We ran DFT (PBEsol) on Cr6PdPtN2 in Fm-3m, no. 225 (under +6.75% shear between [001] and [110]) (remark: doubtful: the cells may be in different spin or electronic states, so their differences needn't come from the stated change; without LO-TO splitting) and found that its highest zone-center phonon frequency is 722 cm-1.

When LuNa2GaS4 in I-4, no. 82 is calculated with HSE06 hybrid DFT (remark: without LO-TO splitting), the highest zone-center phonon frequency is 356 cm-1.